When V2Se3 [R-3c] is calculated with PBEsol+DMFT (remark: not the ground state), the highest long-lived on-site d-electron moment in the paramagnetic (PM) phase is 1.307 μ_B, the maximum equal-time d-shell moment is 2.178 μ_B and the mass enhancement factor is 2.828. We ran MS1 on CdCeCu2 [P63/mmc] (remark: doubtful: the average over energy may be far from the value at the Fermi level itself, and can even change the other way) and found that its density of electronic states g(E) within roughly 0.2 eV on either side of the Fermi level is 1.281 states/eV per atom. When BiScO4 [No. 65] is calculated with vdW-DF3-opt1, the G_VRH is 69.39 GPa, the modulus of elasticity (Hill average) is 181.6 GPa, the Hill-averaged Poisson ratio is 0.309, the aggregate compressional wave velocity V_P is 6.077 km/s, the v_t (polycrystal) is 3.196 km/s and the Debye temperature from elastic wave velocities is 453.1 K. We ran HISS on C6H6S6 [P21/c] (at 6 GPa) and found that its calculated band gap E_g is 3.64 eV. We ran HSE06 on SnAg3Pt4 [No. 139] and found that its formation energy from the elements is -0.22 eV atom⁻¹. We ran PBEsol on Pt3AuY2 [No. 99] (in the Y2AuAg3 lattice) and found that its mean NN distance is 2.953 Å and its mean distance between the platinum site and the 10 closest atoms is 3.007 Å. We ran r2SCAN on NiAg3 [No. 123] and found that its lowest ω_opt(Γ) (< 0 if imaginary) is 89.29 1/cm. We ran r2SCAN on SrScAg2Ga2 [P-3m1] (+2.25% uniaxial strain along [0001]) and found that its density of electronic states g(E) within roughly 0.2 eV on either side of the Fermi level is 0.494 states/eV per atom, its E(ε) − E(0) is 3.054 meV per atom and its longitudinal stress in uniaxial tension (+) or compression (−) is 1.900 GPa. When Hf3Sn3C4Ge2 [No. 156] (external pressure of 1 GPa) is calculated with r2SCAN, the mass per unit volume is 8.020 g/cc, the mean NN distance is 2.234 Å and the average first-shell bond length around the Hf site is 2.159 Å. We ran PET-OMAD-S+D3(BJ) (machine-learned potential) on orthorhombic BaSi2 [Pnma] (+0.75% biaxial strain in the (010) plane) and found that its E(ε) − E(0) is 0.585 meV per atom and its mean in-plane stress (negative in compression) is 0.483 GPa. We ran optB86b-vdW on CdAuLaCa [No. 216] and found that its density of electronic states g(E) within roughly 0.2 eV on either side of the Fermi level is 0.729 states/eV per atom and its mean Fermi velocity ⟨v_F⟩ is 4.214 10⁵ m/s. We ran r2SCAN on Al8Y3Ca [No. 160] (under biaxial strain of -3% in the (0001) plane) and found that its lattice parameter a is 5.408 Å, its unit-cell parameter c is 27.74 Å, its mass per unit volume is 3.706 g/cc, its mean NN distance is 2.872 Å, its min. Al–1NN distance is 2.697 Å and its longest Al–neighbour distance in the first coordination sphere is 2.809 Å. We ran HSE06 on chromium diphosphide [No. 194] and found that its formation energy from the elements is -0.03 eV atom⁻¹. When NbSbTe [No. 129] (in the PuSbTe lattice) is calculated with HSE03, the calculated band gap E_g is 0.00 eV. We ran r2SCAN on ordered Ba0.5Sr0.5PtO3 [No. 156] and found that its formation energy from the elements is -1.71 eV atom⁻¹. We ran r²SCAN+D3(BJ) on NbSiSe [P4/nmm] (-1.6% biaxial strain in the (001) plane) and found that its ε_⊥ (normal to the (001) plane) is 1.593 %. When ZrAl2PbO6 [No. 155] is calculated with r²SCAN+rVV10, the volume is 10.4 Å³ per atom. We ran PBEsol on PtNiO3 [No. 148] and found that its volume is 10.3 Å³ per atom. When ordered GeSe0.25Te0.75 [No. 8] is calculated with PBEsol, the lowest ω_opt(Γ) (< 0 if imaginary) is 55.93 1/cm. We ran HSE06+D3 on niobium pentoxide [No. 2] (external pressure of 8 GPa) and found that its lattice parameter a is 3.807 Å, its b lattice parameter is 4.059 Å, its unit-cell parameter c is 5.180 Å, its mass per unit volume is 5.981 g/cc, its mean NN distance is 1.861 Å and its min. O–1NN distance is 1.832 Å. In experiments on Nb2O5 (phase not stated) at ambient pressure, the density is 4.47 g/cm³. We ran GAM on Al3In4NAs6 [No. 160] (under biaxial strain of +1.5% in the (0001) plane) and found that its calculated band gap E_g is 0.00 eV. When Cs3CrO8 [I-42m] is calculated with BLYP, the magnetization M is 0.08 μB per atom. When lead hexafluorozirconate [No. 67] is calculated with PBEsol (remark: doubtful: two programs disagree under PBEsol), the extinction coefficient k at 193 nm is 0.441. We ran PET-MAD-S 1.6 (machine-learned potential) on PdZr6Se2 [No. 189] (external pressure of 15 GPa) and found that its volume is 18.2 Å³ per atom. We ran HSE06 on Ga4AlP5 [I-4m2] (at 4.5 GPa) (remark: doubtful) and found that its optical constant n at 193 nm is 2.145. We ran HSE06 on Y3Co3Sn [Cmcm] (remark: doubtful: the cell isn't fully relaxed) and found that its magnetization M is 0.57 μB per atom. When ordered Hf2.5Zr0.5ZnO [No. 38] is calculated with r2SCAN, the lattice parameter a is 8.769 Å, the b lattice parameter is 3.364 Å, the unit-cell parameter c is 11.05 Å, the mass per unit volume is 11.68 g/cc, the mean NN distance is 2.361 Å and the min. Zr–1NN distance is 2.289 Å. We ran r2SCAN on Ca5Bi2O2 [P4/mmm] (+1.2% biaxial strain in the (001) plane) and found that its calculated band gap E_g is 1.17 eV. We ran rev-vdW-DF2 on SrGeCl6 [No. 225] and found that its calculated minimum vertical band gap is 1.365 eV. When AlGaInN3 [No. 24] is calculated with PBEsol (remark: doubtful: a label or description may not fit the structure that was computed), the calculated band gap E_g is 1.34 eV. We ran rev-vdW-DF2 on SnTl2F2Cl4 [No. 12] (under biaxial strain of -2% in the (001) plane) and found that its volume is 24.4 Å³ per atom. We ran PBEsol+DMFT on Zr4FeNiAs2 [Pm] and found that its highest long-lived on-site d-electron moment in the paramagnetic (PM) phase is 0.365 μ_B, its maximum equal-time d-shell moment is 1.805 μ_B and its mass enhancement factor is 1.159.